{"formula": "HfScAu8Zn2", "sg": "P-1", "xc": "DFT (r2SCAN)", "mean density of states in a window of roughly ±0.4 eV centred on EF [states/eV per atom]": 0.327, "highest phonon frequency at q = 0 for the cell used in the calculation [cm-1]": 230.2, "enthalpy of mixing ΔH_mix from the C2/m end members HfAu4Zn and ScAu4Zn [meV per atom]": -3.139}
{"formula": "TaNb5Ru2", "sg": "I4/mmm", "xc": "DFT (PBEsol)", "mean density of states in a window of roughly ±0.4 eV centred on EF [states/eV per atom]": 0.694, "highest phonon frequency at q = 0 for the cell used in the calculation [cm-1]": 246.0, "enthalpy of mixing ΔH_mix from the P4/mmm end members Ta3Ru and Nb3Ru [meV per atom]": 6.942}
{"formula": "InZr2N3", "sg": "C2/m", "xc": "HISS", "mean density of states in a window of roughly ±0.4 eV centred on EF [states/eV per atom]": 0.150}
{"formula": "SrPdAuSiGe", "sg": "C2", "xc": "DFT-LDA", "mean density of states in a window of roughly ±0.4 eV centred on EF [states/eV per atom]": 0.443, "enthalpy of mixing ΔH_mix from the I-4m2 end members SrPdAuSi2 and SrPdAuGe2 [meV per atom]": -1.132}